Calculated properties

Calculations on Zr2Mn3Ge (space group R-3m, No. 166) with r²SCAN yield a G-modulus of 86 GPa and a Young's modulus E of 186 GPa.

With r²SCAN+U+rVV10, we obtain for NiMo2O7 (space group P-1, No. 2) a G-modulus of 44 GPa and a Young's modulus E of 105 GPa.